PBEsol gives the (110) La₂NSeF surface [C2/m] (7.6 Å thick film) (remark: doubtful: the cells may differ in a second way, such as a distortion that only some of them made, so their differences needn't come from the stated change) an electron affinity of 1.70 eV.